| crystal | symmetry | functional | remark | result |
|---|---|---|---|---|
| NbV2Ir3 | P4/mmm, no. 123 | r2SCAN meta-GGA | - | avg. spin mag. moment per V (own + induced) 0.84 Bohr magnetons |
| ScTi2S4 | C2/m, no. 12 | r2SCAN meta-GGA | With all its spins parallel, the crystal lies 7.3 meV per spin above this order in r2SCAN, which is far less than in the model. So its spins don't follow the model, and none of these values can be relied on | avg. spin mag. moment per Ti (own + induced) 0.65 Bohr magnetons |
| Y2GeRuO8 | C2, no. 5 | r2SCAN meta-GGA | - | avg. spin mag. moment per Ru (own + induced) 2 Bohr magnetons |
| MoPd12In3 | P4/mmm | r2SCAN meta-GGA | - | avg. spin mag. moment per Mo (own + induced) 0.72 Bohr magnetons |